Simulation summary

* monoclinic In8Sb2AsP3 (Pm): r2SCAN meta-GGA ΔEf -0.11 eV atom⁻¹
* monoclinic CuMnOF3 (P21): PBE+U length of lattice vector a 5.226 angstrom, lattice parameter b 4.898 angstrom, c-axis length 6.423 angstrom, lattice angle β of the conventional cell 111.5 °